DFT results

Q: What does DFT (r2SCAN) give for Np<sub>2</sub>MnIr<sub>3</sub> intermetallic (R-3m)?
A: The bare plasma frequency ω<sub>pl</sub> is 3.48 eV, the Fermi velocity v<sub>F</sub> (rms) is 3.02 ×10⁵ m/s, the product of resistivity and mean free path is 13.4 ×10⁻¹⁶ Ω m², the ħω_p,min is 3.33 eV, the largest principal plasma frequency is 3.55 eV and the ρλ along the most favorable axis is 12.9 ×10⁻¹⁶ Ω m².

Task: estimate the DFT (r2SCAN) result for the calcium platinum silicide Ca<sub>8</sub>Pt<sub>2</sub>Si (Cm).
Answer: bare plasma frequency ω<sub>pl</sub> 1.97 eV, Fermi velocity v<sub>F</sub> (rms) 3.09 ×10⁵ m/s, product of resistivity and mean free path 42.1 ×10⁻¹⁶ Ω m², ħω_p,min 1.10 eV, largest principal plasma frequency 2.55 eV and ρλ along the most favorable axis 26.1 ×10⁻¹⁶ Ω m²

Task: estimate the DFT (r2SCAN) result for MnNi<sub>9</sub>Zn<sub>2</sub> intermetallic (P4/mmm).
Answer: bare plasma frequency ω<sub>pl</sub> 4.94 eV, Fermi velocity v<sub>F</sub> (rms) 3.91 ×10⁵ m/s, product of resistivity and mean free path 9.25 ×10⁻¹⁶ Ω m², ħω_p,min 4.74 eV, largest principal plasma frequency 5.04 eV and ρλ along the most favorable axis 8.70 ×10⁻¹⁶ Ω m²

Task: estimate the r²SCAN+rVV10 result for Sr2Ca3LaTe6 (C2/m).
Answer: bare plasma frequency ω<sub>pl</sub> 2.29 eV, Fermi velocity v<sub>F</sub> (rms) 5.36 ×10⁵ m/s, product of resistivity and mean free path 51.5 ×10⁻¹⁶ Ω m², ħω_p,min 1.97 eV, largest principal plasma frequency 2.52 eV and ρλ along the most favorable axis 44.6 ×10⁻¹⁶ Ω m²

Q: What does DFT (r2SCAN) give for MgCoRhGe (F-43m)?
A: The bare plasma frequency ω<sub>pl</sub> is 3.33 eV, the Fermi velocity v<sub>F</sub> (rms) is 4.93 ×10⁵ m/s and the product of resistivity and mean free path is 23.5 ×10⁻¹⁶ Ω m².

Q: What does DFT (r2SCAN) give for TiGeAs (P4/nmm)?
A: The bare plasma frequency ω<sub>pl</sub> is 4.77 eV, the Fermi velocity v<sub>F</sub> (rms) is 6.46 ×10⁵ m/s, the product of resistivity and mean free path is 14.8 ×10⁻¹⁶ Ω m², the ħω_p,min is 2.25 eV, the largest principal plasma frequency is 5.62 eV and the ρλ along the most favorable axis is 10.9 ×10⁻¹⁶ Ω m².

Task: estimate the r²SCAN+rVV10 result for Y2Se5 (Cmcm).
Answer: bare plasma frequency ω<sub>pl</sub> 6.21 eV, Fermi velocity v<sub>F</sub> (rms) 15.3 ×10⁵ m/s, product of resistivity and mean free path 19.5 ×10⁻¹⁶ Ω m², ħω_p,min 0.12 eV, largest principal plasma frequency 7.66 eV and ρλ along the most favorable axis 12.9 ×10⁻¹⁶ Ω m²

Task: estimate the DFT (r2SCAN) result for ScMnAu4 (P4/mmm).
Answer: bare plasma frequency ω<sub>pl</sub> 4.65 eV, Fermi velocity v<sub>F</sub> (rms) 6.44 ×10⁵ m/s, product of resistivity and mean free path 15.7 ×10⁻¹⁶ Ω m², ħω_p,min 3.45 eV, largest principal plasma frequency 5.14 eV and ρλ along the most favorable axis 13.9 ×10⁻¹⁶ Ω m²